When the reaction O-Hf(C5H5)(NMe2)2* + HCOOH → O-Hf(C5H5)(NMe2)(O2CH)* + HNMe2 (co-reactant's ligand exchange; following O-H* + HfCp(NMe2)3 → O-Hf(C5H5)(NMe2)2* + HNMe2; the grafted Hf is bonded to one O of the surface) on α-cristobalite SiO$_{2}$(101) surface with a single-silanol density of 4.9 nm⁻² (lateral cell area of 1.63 nm²) is calculated with transition-state theory on HSE06-D3(BJ)//r²SCAN+rVV10 (remark: r2SCAN+rVV10 missed its lab check on barriers), the log10 of the rate constant in s⁻¹ from the adsorbed state at 300 °C is 11.5 and the log10 of the rate constant in s⁻¹ from the adsorbed state at 400 °C is 11.5.
When one Ar atom in Si$_{2}$N$_{2}$O (amorphous) (bottleneck in one amorphous cell, ringed by 6 Si, 5 N and 1 O atoms, centred 1.82 Å from the closest atom of the unperturbed matrix, shortest contact d(Ar–N) = 2.39 Å) is calculated with r²SCAN+rVV10 (remark: not checked against measurements; a learned potential made the glass), the permeation activation energy E$_{P}$ (maximum along the most favorable pathway through the glass, measured from the free gas) is 4.57 eV, the diffusion activation energy E$_{D}$ (maximum along the most favourable pathway through the glass, measured from the most stable site) is 3.73 eV and the ZPVE contribution to the permeation energy barrier is 0.04 eV.